[HSE06] ZB GaAs, Ti_{i}, charge +2, spin 1, about C3v symmetry, nucleus: As with 4 Ga at 2.48 to 2.52 Å and 1 Ti at 2.87 Å, 2.87 Å from the atom with the most spin, mean of 3 alike: ⁷⁵As nuclear quadrupole coupling constant = -28.0 MHz, asymmetry parameter η = 0.15, integrated spin magnetization in the atom's Voronoi volume = 0.055 electrons, PAW-sphere s spin population of the atom = 0.001 electrons, p-orbital spin population in the atom's PAW sphere = 0.022 electrons